DFT results

* CsRbS in R-3m, rhombohedral: PET-OMAD-S (machine-learned potential) (remark: without LO-TO splitting) highest zone-center phonon frequency 163 cm-1
* LaAgSi in I41md, tetragonal, +2.4% biaxial strain in the (001) plane, other dimensions held: DFT (PBEsol) (remark: without LO-TO splitting) highest zone-center phonon frequency 278 cm-1